DFT results

Mg3Ni2Sn [Fd-3m], (100) surface by r2SCAN → adsorption energy of the undissociated H2 molecule with the r²SCAN meta-GGA -0.42 eV
monoclinic MoO2, (0 1 1) surface plane by r2SCAN → adsorption energy of the undissociated H2 molecule with the r²SCAN meta-GGA -0.46 eV
Cu11NiGe4 [P21/m, no. 11], (0 1 0) surface plane by r2SCAN → adsorption energy of the undissociated H2 molecule with the r²SCAN meta-GGA -0.21 eV
PtLa6I10 [P-1, no. 2], (0 0 1) surface plane by r2SCAN → adsorption energy of the undissociated H2 molecule with the r²SCAN meta-GGA -0.09 eV
W3Te4 [R-3, no. 148], (10-11) surface plane by r2SCAN → adsorption energy of the undissociated H2 molecule with the r²SCAN meta-GGA -0.54 eV
Mg32OTe31 [P-43m, no. 215], (1 1 0) surface plane by r2SCAN → adsorption energy of the undissociated H2 molecule with the r²SCAN meta-GGA -0.11 eV
Ni2ZnGa [Fm-3m], (110) surface by r2SCAN → adsorption energy of the undissociated H2 molecule with the r²SCAN meta-GGA -0.14 eV
V4TiMgO9 [P-3, no. 147], (-1012) surface plane by r2SCAN → adsorption energy of the undissociated H2 molecule with the r²SCAN meta-GGA -0.27 eV
SnRh2Te [P21/m, no. 11], (0 0 1) surface plane by r2SCAN → adsorption energy of the undissociated H2 molecule with the r²SCAN meta-GGA -0.35 eV
NbRhO4 [I41md, no. 109], (1 0 0) surface plane by r2SCAN → adsorption energy of the undissociated H2 molecule with the r²SCAN meta-GGA -0.87 eV
ReSrO4 [Ama2, no. 40], (0 1 0) surface plane by r2SCAN → adsorption energy of the undissociated H2 molecule with the r²SCAN meta-GGA -0.07 eV
OsTaO6 [Fm-3m], (100) surface by r2SCAN → adsorption energy of the undissociated H2 molecule with the r²SCAN meta-GGA -0.14 eV
Ga38As33 [P31m, no. 157], (10-10) surface plane by r2SCAN → adsorption energy of the undissociated H2 molecule with the r²SCAN meta-GGA -0.08 eV
TiBa3O5 [P4/ncc, no. 130], (1 0 1) surface plane by r2SCAN → adsorption energy of the undissociated H2 molecule with the r²SCAN meta-GGA -0.12 eV
YGe3 [Cmcm, no. 63], (1 3 1) surface plane by r2SCAN → adsorption energy of the undissociated H2 molecule with the r²SCAN meta-GGA -0.21 eV
Ca3Ta2O8 [P-1], (02-1) surface by r2SCAN → adsorption energy of the undissociated H2 molecule with the r²SCAN meta-GGA -0.10 eV
LiPdCuSn [F-43m], (110) surface by r2SCAN → adsorption energy of the undissociated H2 molecule with the r²SCAN meta-GGA -0.06 eV
Pd6Ge2Bi [P-62m, no. 189], (0001) surface plane by r2SCAN → adsorption energy of the undissociated H2 molecule with the r²SCAN meta-GGA -0.12 eV
MoTaO4 [I41md, no. 109], (1 0 0) surface plane by r2SCAN → adsorption energy of the undissociated H2 molecule with the r²SCAN meta-GGA -0.45 eV
Ba3O2Te [Immm, no. 71], (0 1 0) surface plane by r2SCAN → adsorption energy of the undissociated H2 molecule with the r²SCAN meta-GGA -0.11 eV